Simulation summary

When CuInSe2 (chalcopyrite, I-42d) is measured, the work function is 5.2 eV. When a (100)-oriented surface of CuAu-type CuInSe₂ (CuSe-terminated, with InSe beneath) is calculated with r²SCAN+rVV10, the vacuum work function is 5.53 eV.
When Cl on Se's site in InSiSe3 (space group C2/m) (site 4i at 0.31 0 0.39, in the growth that favours it most) is calculated with r²SCAN+rVV10 with HSE06 band edges, the energy of defect formation with the Fermi level at the gap centre is 0.55 eV.
When the (10-12) surface of Sc4SbS3 (space group P63/mmc) (ending in Sb over half a plane of Sc, ScS, half a plane of Sc, Sc and S) is calculated with r2SCAN, the vacuum work function is 3.65 eV.
When the (102) surface of Sn2Te3 (space group Pnma) (ending in Sn over Te) is calculated with r²SCAN+rVV10, the vacuum work function is 4.92 eV.
We ran HSE06 on a (010)-oriented surface of YTi₂O₅ (space group Pmmn) (O-terminated, with Ti beneath, from the bulk band edges) and found that its ionization energy is 2.67 eV.
When a Sr-for-Ag substitution in AgIr(SO₄)₂ (space group C2/m) is calculated with HSE06 (remark: further charges may be stable), the transition level ε(+/0) measured from the VBM is 2.48 eV and the transition level ε(+/0) measured down from the CBM is 1.14 eV.
We ran r2SCAN on the (10-11) surface of Li2AgGe (space group R-3m) (ending in half a plane of Li over Li, Ag and Ge) and found that its vacuum work function is 3.49 eV.
We ran r2SCAN on the P–vacancy complex (P_Se–V_Se) in 2H-WSe₂ and found that its minimum energy found with respect to the nearest pair for charge -1 and defect–defect distance 4.68 Å is -0.07 eV and its minimum energy found with respect to the nearest pair for charge -1 and defect–defect distance 4.93 Å is 0.03 eV.
We ran r²SCAN with HSE06 band edges on Cr on La's site in hexagonal La2O3 (space group P-3m1) and found that its transition level ε(3+/2+) measured from the VBM is 1.41 eV, its transition level ε(3+/2+) measured down from the CBM is 3.88 eV, its transition level ε(2+/+) measured from the VBM is 1.66 eV, its transition level ε(2+/+) measured down from the CBM is 3.62 eV, its transition level ε(0/-) measured from the VBM is 3.67 eV and its transition level ε(0/-) measured down from the CBM is 1.62 eV.
We ran r²SCAN+rVV10 on the (101) surface of MgHgCd2Se4 (space group I-42m) (ending in half a plane of Hg over Se) and found that its position of filled surface states above the valence band edge is 0.76 eV and its isotropic part of the surface stress tensor (positive for tension) is 0.1 N/m.
We ran r2SCAN on the (0001) surface of K2Hg7 (space group P-3m1) (ending in Hg over K) and found that its vacuum work function is 3.27 eV.
When a (001)-oriented surface of FeAl₂ (space group Fddd) (FeAl₂-terminated, with FeAl₂ beneath) is calculated with r2SCAN, the isotropic part of the surface stress tensor (positive for tension) is 2.1 N/m.
We ran r²SCAN+rVV10 on Ca3GeI8 (space group R-3m) and found that its formation energy from the elements is -1.46 eV/atom.
We ran HSE06 on the (001) surface of Sr2NiWO6 (space group I4/m) (ending in half a plane of Sr2O2 over NiWO4, from the bulk band edges) and found that its ionization energy is 4.56 eV.
We ran r2SCAN on a neutral vacancy on the Mn sublattice in B20 MnSi (at the Mn-rich extreme) and found that its formation energy without structural relaxation is 2.19 eV and its Δμ_tot is -3.1 μ_B.
When a vacancy on the Mg sublattice in Mg₂ZnSe₂S (space group Cmc2₁) (at the chemical potential limit most favorable to the defect) is calculated with r²SCAN with HSE06 band edges, the energy of defect formation with the Fermi level at the gap centre is 1.57 eV.
We ran r²SCAN with HSE06 band edges on a vacancy on the Zn sublattice in clinopyroxene CaZnGe₂O₆ (at the chemical potential limit most favorable to the defect) and found that its energy of formation for net charge +2 with the electron chemical potential at the VBM is 2.75 eV, its energy of formation for net charge +1 with the electron chemical potential at the VBM is 3.77 eV, its energy of formation for net charge -1 with the electron chemical potential at the VBM is 6.20 eV and its energy of formation for net charge -2 with the electron chemical potential at the VBM is 7.87 eV.
When interstitial H in Ca5ZnO6 (space group C2/m) (in the growth that favours it most) is calculated with r²SCAN with HSE06 band edges, the energy of defect formation with the Fermi level at the gap centre is 0.81 eV.
When a (101̄0)-oriented surface of PrPdZn (space group P6̄2m) (Pr-terminated, with Pd beneath) is calculated with r2SCAN, the vacuum work function is 2.87 eV.
We ran HSE06 on Zn on Ga's site next to interstitial Ga in wurtzite GaN (space group P63mc) (remark: Zn_Ga–Ga_i(+2) has rearranged away from the named sites; Zn_Ga–Ga_i(0) has rearranged away from the named sites) and found that its transition level ε(2+/0) measured from the VBM is 3.14 eV and its transition level ε(2+/0) measured down from the CBM is 0.05 eV.
We ran r2SCAN on a (001)-oriented surface of ScHf₃Si₄ (space group Pm) (terminated by a half-occupied layer of Sc, with Si beneath and, on the other side, terminated by a half-occupied layer of Sc, with Hf beneath) and found that its avg. surface energy γs is 2.29 J m⁻² and its half the trace of the mean surface stress tensor (tensile positive) is 1.4 N/m.
When La on Nd's site in Nd(SO4)(OH) (space group P21/c) (in the growth that favours it most) is calculated with r²SCAN with HSE06 band edges (remark: further charges may be stable), the energy of defect formation with the Fermi level at the gap centre is 0.00 eV.
When a (101̄1)-oriented surface of Sr₃Mg₂Cu₂P₄ (space group P3̄m1) (Cu-terminated, with P, Sr, Mg and P beneath) is calculated with r2SCAN, the shift of the outer Cu atoms toward the vacuum, relative to the slab midplane is -0.54 angstrom.
When a Li-on-Be antisite in LiBeP (space group P4/nmm) is calculated with r²SCAN with HSE06 band edges, the transition level ε(0/-) measured from the VBM is 0.03 eV and the transition level ε(0/-) measured down from the CBM is 1.74 eV.
When a (110)-oriented surface of MnF₅ (space group Pnma) (terminated by 2 F, with 3 F beneath) is calculated with r²SCAN+rVV10 (remark: The electron affinity lies outside the usual range, so it may be wrong), the position of filled surface states above the valence band edge is 0.18 eV and the isotropic part of the surface stress tensor (positive for tension) is 0.2 N/m.
We ran r²SCAN+U on the (11-1) surface of Cr(SO4)F (space group C2/c) (ending in O over S, O and 2 O) and found that its specific surface energy is 0.68 J m⁻².
When a (101)-oriented surface of chalcopyrite ZnGeSb₂ (space group I4̄2d) (terminated by a half-occupied layer of Sb, with Zn, Sb and Ge beneath, from the bulk band edges) is calculated with r²SCAN+rVV10, the ionization energy is 4.25 eV.
When a vacancy on the B sublattice in Ra₂B₅O₉I (space group Pnn2) (Wyckoff site 4c, atomic coordinates 0.26, 0.99, 0.13) is calculated with HSE06 (remark: further charges may be stable), the transition level ε(2+/+) measured from the VBM is 0.45 eV, the transition level ε(2+/+) measured down from the CBM is 4.90 eV, the transition level ε(+/-) measured from the VBM is 1.70 eV, the transition level ε(+/-) measured down from the CBM is 3.64 eV, the transition level ε(-/3-) measured from the VBM is 3.07 eV and the transition level ε(-/3-) measured down from the CBM is 2.28 eV.
When a vacancy on the O sublattice in C₁₆H₁₂N₂O₈ (space group P1̄) (2i site, fractional coordinates 0.31, 0.17, 0.72, in equilibrium with the competing phases the host would decompose into) is calculated with r²SCAN+rVV10 with HSE06 band edges (remark: Its formation energy is below zero at every Fermi level, so either the crystal takes up this defect in bulk, or a competing phase that would limit it isn't listed), the energy of formation for net charge +1 with the electron chemical potential at the VBM is -1.15 eV and the energy of formation for net charge 0 with the electron chemical potential at the VBM is -0.47 eV.
When a self-trapped electron polaron in Li₂CaGeO₄ (space group I4̄2m) is calculated with r2SCAN, the polaron stabilization energy is 0.06 eV, the level depth from the CBM (E_CBM − E) is 2.30 eV and the lattice deformation energy is 2.24 eV.
When a H interstitial in HgZn₂Te₃ (space group Cc) (at the chemical potential limit most favorable to the defect) is calculated with r²SCAN+rVV10 with HSE06 band edges, the energy of formation for net charge +1 with the electron chemical potential at the VBM is 1.10 eV and the energy of formation for net charge -1 with the electron chemical potential at the VBM is 3.18 eV.
When a neutral vacancy on the O sublattice in pentahydroborite (CaB₂O(OH)₆·2H₂O) (2i site at (0.36, 0.91, 0.35), O-rich conditions) is calculated with r²SCAN+rVV10, the formation energy without structural relaxation is 6.68 eV and the Δμ_tot is 0.0 μ_B.